DFT results

Q: What does r2SCAN+D3(BJ)-ATM give for the (110) surface of Ca4AuZn (P4/mmm) (10.3 Å film)?
A: The surface energy σ is 0.71 J m-2.

Q: What does PBEsol give for Ti5V7(10-10) surface (P-3m1) (slab thickness = 8.6 Å)?
A: The surface energy σ is 2.13 J m-2.

Task: estimate the PBEsol result for CaNiGa2(001) surface (Cmcm) (slab thickness = 10.3 Å).
Answer: surface energy σ 1.32 J m-2

Q: What does r2SCAN give for CsHg2GaSe4(001) surface (I222) (slab thickness = 13.7 Å)?
A: The surface energy σ is 0.14 J m-2.

Q: What does MACE-MPA-0 (machine-learned potential) give for YZrBi(100) surface (P4/nmm) (slab thickness = 10.8 Å)?
A: The surface energy σ is 1.06 J m-2.

Q: What does HSE06 give for Nb3W2Mo(110) surface (P4mm) (slab thickness = 9.0 Å) (remark: doubtful: it includes the strain energy of another functional's geometry)?
A: The surface energy σ is 2.94 J m-2.

Task: estimate the PET-MAD-S 1.6 (machine-learned potential) result for Hf3N(11-20) surface (P6_322) (slab thickness = 5.5 Å).
Answer: surface energy σ 2.77 J m-2

Task: estimate the HSE12s result for HfTi2Si2(100) surface (P4/mbm) (slab thickness = 3.4 Å) (remark: doubtful: it includes the strain energy of another functional's geometry).
Answer: surface energy σ 2.66 J m-2

Q: What does HSE06 give for Cs2TeCl4I2(101) surface (I4/mmm) (slab thickness = 18.8 Å)?
A: The surface energy σ is 0.04 J m-2.

Q: What does r2SCAN give for V8Ni(100) surface (I4/mmm) (slab thickness = 13.0 Å) (remark: doubtful: the cells may be in different spin or electronic states, so their differences needn't come from the stated change)?
A: The surface energy σ is 2.70 J m-2.

Task: estimate the r2SCAN+D4 result for Al3BNP3(010) surface (Cm) (slab thickness = 5.2 Å).
Answer: surface energy σ 0.97 J m-2

Q: What does PBEsol give for GaB2P2Sb(11-20) surface (P3m1) (slab thickness = 3.6 Å)?
A: The surface energy σ is 0.70 J m-2.